Calculations on Y3InO (Pm-3m) with WC yield a density of states within about 0.4 eV of the Fermi level of 0.617 states/eV per atom.
Calculations on Pd2Si (#157) with vdW-DF yield a density of states within about 0.4 eV of the Fermi level of 0.209 states/eV per atom.
Calculations on Pb_Ru in CsCl-type RuSi (#221) (doped with 25% lead) with DFT (r2SCAN) yield a density of states within about 0.4 eV of the Fermi level of 0.379 states/eV per atom.
Calculations on ordered LaPdAl0.5Ga1.5Ge (#5) with DFT (r2SCAN) yield a density of states within about 0.4 eV of the Fermi level of 0.253 states/eV per atom and an energy of mixing from LaPdGa2Ge and LaPdAl2Ge in the Imm2 structure of 6.702 meV/atom.
Calculations on Na_Zr in Ag2Au2ZrScMg2 (#115) (site fraction 1/4) with DFT-PBEsol yield a density of states within about 0.4 eV of the Fermi level of 0.536 states/eV per atom.
With DFT (r2SCAN), we obtain for neutral W_Ge in ordered W0.75Mo0.25Ge0.5Si1.5 (#12) (supercell of 36 atoms) a density of states within about 0.4 eV of the Fermi level of 0.235 states/eV per atom.
Calculations on Ta substituting for Ti (site 3 of 3) in Ti3VAl2C2 (P-3m1) (16.7% Ta) with LDA (VWN) yield a density of states within about 0.4 eV of the Fermi level of 0.443 states/eV per atom.
With HSE06+D3(BJ), we obtain for ZrW2MoSe3S5 (Pm) a density of states within about 0.4 eV of the Fermi level of 0.156 states/eV per atom.
With SG4, we obtain for Au_Pt in Cu3PtLa2 (#69) (site fraction 1/6) a density of states within about 0.4 eV of the Fermi level of 0.636 states/eV per atom.
With BEEF-vdW, we obtain for Pt substituting for Ni (site 1 of 2) in Zr2Ni2P3 (P-1) (1 in 8) a density of states within about 0.4 eV of the Fermi level of 0.457 states/eV per atom.
Calculations on Cl_O in PtScRa2O6 (#225) (site fraction 1/24) with HSE12s (remark: doubtful: the cell isn't fully relaxed) yield a density of states within about 0.4 eV of the Fermi level of 0.363 states/eV per atom.
Calculations on neutral V_Rh in C15 Rh2Ca (supercell of 24 atoms) with DFT-PBEsol yield a density of states within about 0.4 eV of the Fermi level of 1.019 states/eV per atom.
Calculations on La3Rh4Ga2 (C2/m) with MS-B86bl yield a density of states within about 0.4 eV of the Fermi level of 0.604 states/eV per atom.
Calculations on F_S in ordered Ti2CS0.5Se0.5 (#187) (site fraction 1/4) with HSE03 yield a density of states within about 0.4 eV of the Fermi level of 0.317 states/eV per atom.
Calculations on Ba_Sr (3-fold site) in Sr5As3 (#193) (site fraction 1/20) with DFT-PBEsol yield a density of states within about 0.4 eV of the Fermi level of 0.276 states/eV per atom.
Calculations on a neutral Mg vacancy (13-fold site) in Mg5Rh2Pt (Pbam) (32-atom cell) with DFT (r2SCAN) yield a density of states within about 0.4 eV of the Fermi level of 0.348 states/eV per atom.
With DFT-PBEsol, we obtain for Ti_W in SnRh6W (#123) (site fraction 1/4) a density of states within about 0.4 eV of the Fermi level of 0.738 states/eV per atom.
With DFT (r2SCAN), we obtain for neutral V_Y (4-fold site) in AgY4 (#139) (supercell of 25 atoms) a density of states within about 0.4 eV of the Fermi level of 1.375 states/eV per atom.
With DFT (r2SCAN), we obtain for Al8Mn5 (#160) (remark: doubtful) a density of states within about 0.4 eV of the Fermi level of 0.530 states/eV per atom, a spin polarisation near the Fermi level of -24.77 % and a largest spin moment on one atom of 2.635 μB.
With hybrid DFT (HSE06), we obtain for Se_Br (site 2 of 2) in TaRb2F2Br4 (#12) (site fraction 1/16) a density of states within about 0.4 eV of the Fermi level of 0.227 states/eV per atom.
With DFT-PBEsol, we obtain for CuNb5 (#10) a density of states within about 0.4 eV of the Fermi level of 1.000 states/eV per atom, a shear modulus (Hill average) of 51.70 GPa, a Young's modulus (Hill average) of 141.6 GPa, a Poisson's ratio (Hill average) of 0.369, a longitudinal speed of sound in a polycrystal of 5.319 km/s and a transverse speed of sound in a polycrystal of 2.422 km/s.
Calculations on Co4Zr3Ge4 (#71) with SG4 yield a density of states within about 0.4 eV of the Fermi level of 0.753 states/eV per atom.
Calculations on ZnPt2IrSc4 (#166) with r2SCAN+SOC yield a density of states within about 0.4 eV of the Fermi level of 0.490 states/eV per atom.
Calculations on neutral Ir_Pt (site 2 of 2) in Pt5IrLa8 (#82) (supercell of 28 atoms) with DFT-PBEsol yield a density of states within about 0.4 eV of the Fermi level of 0.817 states/eV per atom.